Simulation summary

Crystal & Space group & System & Method & Result \\
\hline
Cu3HfTa3O11 & C2/c & - & DFT (r2SCAN) & volume 12 Å³/atom \\
Ba2LaAs2Br & P-3m1 & (01-11) surface & DFT (r2SCAN) & surface energy 0.5 J/m2 \\
Y$_6$Bi$_5$Te$_7$ & Pccm & - & r2SCAN+rVV10 & shear modulus 33 GPa; Young's modulus 84 GPa \\
Ag$_2$CoFeO$_4$ & R$\bar{3}$m & gap: HSE06, wavelength: 193, thickness: 500 & r2SCAN+U with independent particles and HSE06's gap, at long wavelengths & long-wave refractive index by independent particles 2.61; long-wave birefringence by independent particles 0.130 \\